DFT results

PBE run on NbAsBr [Cm, No. 8] (remark: doubtful: the cells may differ in a second way, such as a distortion that only some of them made, so their differences needn't come from the stated change) finished: average bond length from Br to its 2 closest atoms = 2.666 Å
PBE run on AlScBr5Cl [P1, No. 1] finished: average bond length from Br to its 2 closest atoms = 2.605 Å
PBE+D3(BJ) run on Au4BrCl3 [Imm2] finished: average bond length from Br to its 2 closest atoms = 2.428 Å
PBE run on CdPbCs2Br3Cl3 [Cmmm, No. 65] finished: average bond length from Br to its 2 closest atoms = 2.891 Å
PBE+D3(BJ) run on Be2I3Br [Cm] finished: average bond length from Br to its 2 closest atoms = 2.192 Å, average bond length from I to its 2 closest atoms = 2.412 Å
PBE run on H4MnO2Br2 [C2/m] finished: average bond length from Br to its 2 closest atoms = 2.381 Å
PBE+D3(BJ) run on Cd2Br3Cl [Fmm2] finished: average bond length from Br to its 2 closest atoms = 2.622 Å
PBEsol run on Mg2Cs2BrCl2I3 [Pm, No. 6] finished: average bond length from Br to its 2 closest atoms = 2.676 Å, average bond length from Cl to its 2 closest atoms = 2.447 Å
PBEsol run on Li4H8O4IBr2Cl [Pm] finished: average bond length from Br to its 2 closest atoms = 2.307 Å, average bond length from I to its 2 closest atoms = 2.424 Å